Calculated properties

* CoAuAl3 (P3m1), neutral Al vacancy (11-fold site), 30-atom cell, from the pure elements: DFT (LDA) formation enthalpy 2.33 eV
* Cd6ZnS7 (R3), neutral S vacancy (site 1 of 3), 28-atom cell, from the pure elements: PET-OMat-S (machine-learned potential) formation enthalpy 2.55 eV
* In2GaTe2Se (P3m1), neutral Te-on-Ga antisite, 24-atom cell, from the pure elements: DFT-PBEsol formation enthalpy 0.85 eV
* Al3PAsSb (P3m1), neutral Al vacancy (V_Al) (next to 3 As and 1 Sb), 24-atom cell, μi = μi(pure element): MACE-MPA-0 (machine-learned potential) formation enthalpy 2.44 eV
* InGaBAs3 (P3m1), neutral In-on-Ga antisite, 24-atom cell, from the pure elements: DFT (LDA) (remark: doubtful: it includes the strain energy of another functional's geometry) formation enthalpy 0.36 eV
* Ta2NbN3 (P-6), neutral Nb vacancy (V_Nb), 36-atom cell, μi = μi(pure element): PET-OMat-S (machine-learned potential) formation enthalpy 2.91 eV
* Ga3PAs2 (P3m1), neutral Ga vacancy (V_Ga) (next to 1 As and 3 P), in-plane biaxial strain of +0.5%, (0001) orientation (pseudocubic {111}), 24-atom simulation cell, elemental phases as reference: PET-OMat-S+D3(BJ) (machine-learned potential) formation enthalpy 3.83 eV
* MgZnSn2O6 (R3), neutral Zn-on-Sn antisite (site 2 of 2), 40-atom cell, from the pure elements: DFT-PBE (remark: doubtful: it includes the strain energy of another functional's geometry) formation enthalpy 3.35 eV
* Sc3Ga2AlN6 (Cm), neutral Ga vacancy (V_Ga) (site 2 of 2), 36-atom cell, μi = μi(pure element): rev-vdW-DF2 (remark: doubtful: it includes the strain energy of another functional's geometry) formation enthalpy 6.62 eV
* IrAl (P3m1), neutral Al vacancy (V_Al) (site 3 of 4), -3% biaxial (0001) strain, 32-atom supercell, Ir-rich conditions: BLYP (remark: doubtful: it includes the strain energy of another functional's geometry) formation enthalpy -0.32 eV
* TaMoTe4 (P-6m2), neutral Te vacancy (next to 3 Ta), 24-atom cell, from the pure elements: rev-vdW-DF2 formation enthalpy 2.38 eV
* Ti2InC MAX phase, neutral Ti vacancy (V_Ti), 32-atom cell, μi = μi(pure element): PET-MAD-S 1.6 (machine-learned potential) formation enthalpy 4.57 eV
* ZrHfCN (P4/mmm), neutral N vacancy (V_N), 32-atom cell, μi = μi(pure element): DFT-PBEsol formation enthalpy 3.79 eV
* WMo3S6Se2 (Cm), neutral S vacancy (site 2 of 6), 24-atom cell, from the pure elements: WC (remark: doubtful: it includes the strain energy of another functional's geometry) formation enthalpy 3.34 eV
* InGa2As2Sb (P3m1), neutral Sb vacancy (V_Sb), 24-atom cell, μi = μi(pure element): DFT (LDA) formation enthalpy 2.59 eV
* Mo5As4 (I4/m), neutral Mo vacancy (V_Mo) (12-fold site), 27-atom supercell, Mo-rich conditions: SCAN (remark: doubtful: it includes the strain energy of another functional's geometry) formation enthalpy 2.46 eV
* WMoAl10 (P312), neutral Al vacancy (site 2 of 5), 36-atom cell, from the pure elements: DFT-PBEsol (remark: doubtful: it includes the strain energy of another functional's geometry) formation enthalpy 2.13 eV
* zinc-blende AlAs (F-43m), neutral Al vacancy, 32-atom cell, As-rich: SevenNet-0 (machine-learned potential) formation enthalpy 1.30 eV
* Ta3SbO10 (Pm), neutral native O interstitial (O_i), 28-atom cell, μi = μi(pure element): AM05 (remark: doubtful: it includes the strain energy of another functional's geometry) formation enthalpy 1.06 eV
* HfGe2SiO8 (P2), neutral Ge vacancy (V_Ge) (site 1 of 2), 24-atom cell, μi = μi(pure element): DFT-PBE (remark: doubtful) formation enthalpy 9.99 eV
* hexagonal La2O3 (P-3m1), neutral La interstitial, 30-atom cell, La-rich: DFT-PBEsol formation enthalpy 4.74 eV
* Hg3STe2 (P3m1), neutral Hg vacancy (V_Hg) (next to 4 Te), 24-atom cell, μi = μi(pure element): DFT-r2SCAN (remark: doubtful) formation enthalpy 1.31 eV
* SnSi2Ge3 (P3m1), neutral Sn-on-Si antisite (site 1 of 2), 24-atom cell, from the pure elements: DFT-PBEsol formation enthalpy 0.04 eV
* Pb4S2SeTe (P2/m), neutral Te-on-S antisite (site 1 of 2), 32-atom cell, from the pure elements: PET-OMAD-S (machine-learned potential) formation enthalpy 0.75 eV